* ordered TaNSe$_{0.5}$S$_{0.5}$ [P4mm]: DFT (PBE) mean atomic volume 13 Å^3/atom